Computed values

Within HSE12, Pt3Ni2 (P-1) (spins ferromagnetic) is found to have a calculated energy band gap of 0.00 eV.
Within HSE06 hybrid DFT, Pd4MnNi4 (I4/mmm) is found to have a calculated energy band gap of 0.00 eV.
ThRhP (F-43m) was studied in revM06, where its calculated energy band gap equals 2.44 eV.
tetragonal Y5Se4S (#139) (in the La5Se4S lattice) was studied in DFT (PBEsol), where its calculated energy band gap equals 0.00 eV.